DFT results

Task: estimate the r²SCAN+U result for SrVO$_3$ [P4/mbm].
Answer: 3d-projected electron count per V site in the occupied bands 3.0, V 3d-band center vs. VBM (occupied states) -3.71 eV, 2p-projected electron count per O site in the occupied bands 5.1 and O 2p-band center vs. VBM (occupied states) -3.58 eV

Task: estimate the r²SCAN result for Ni$_9$CuSn$_2$ [P4/mmm].
Answer: shear modulus 77.2 GPa, modulus of elasticity 204 GPa, Poisson's ratio (μ) 0.32, theoretical density 9.59 g/cm3, K 190 GPa and A$_U$ 0.93

Task: estimate the r²SCAN result for SrMg$_{10}$Ag$_2$ [Fmmm].
Answer: density of states at the Fermi energy 0.60 per eV per atom

Q: What does r²SCAN+rVV10 give for Pd$_5$BiSe$_2$ [I4/mmm]?
A: The worst-axis ρ$_{0λ}$ is 44.3 ×10⁻¹⁶ Ω m².